clean (110)-oriented NiAl surface, surface Al atom (bonded to 6 Ni and 2 Al, and to Cl of the adsorbate; 0.2 Å above the adsorbate-free surface's top heavy atom; one of 2 alike) beside intact adsorbed AlCl3, surface coverage 1.08 nm⁻² by r2SCAN ΔSCF on r2SCAN+rVV10 geometries (remark: its lab check passed, but had no case like this; its calibration, in a metal, may not carry over) => core-level Al 2p3/2 binding energy (from the Fermi level, calibrated to one measured line) 72.89 eV
OH-terminated amorphous Al2O3 (7.2 OH nm⁻²), surface Al atom (bonded to 3 O, and to N of the adsorbate; 0.7 Å below the adsorbate-free surface's top heavy atom) beside intact adsorbed NH, surface coverage 0.90 nm⁻² by PBEsol ΔSCF on r2SCAN+rVV10 geometries (remark: one small patch, and a learned potential made the glass; the surface is metastable, as it has a lower form; its calibration, in a metal, may not carry over; at best metastable, as a reacted form is lower; a bond of the surface opens) => core-level Al 2p3/2 binding energy (from the vacuum level of the adsorbate-free surface, calibrated to one measured line) 79.02 eV